Simulation summary

r2SCAN+rVV10 gives a neutral O vacancy (V<sub>O</sub>) (site 1 of 4) in Re<sub>3</sub>MoO<sub>12</sub> in No. 123 (pure-element reservoirs, 32-atom supercell) (remark: doubtful: it includes the strain energy of another functional's geometry) a ΔE<sub>f</sub> of 4.06 eV.